Computed values

3C-SiC [F-43m], Mn on Si's site, neutral, 3 unpaired electrons | r²SCAN + T-matrix and Boltzmann transport (remark: this method missed its lab check; leaves out scattering by the defect's spin or reorientation; rough, as its electronic state depends on the k-points; rough, as an atom is too loosely held to be harmonic; sensitive to a small gap between the defect's levels) | defect concentration for a 10% reduction in lattice thermal conductivity at room temperature 1.4e+17 cm^-3 | defect concentration for a 50% reduction in lattice thermal conductivity at room temperature 7.7e+18 cm^-3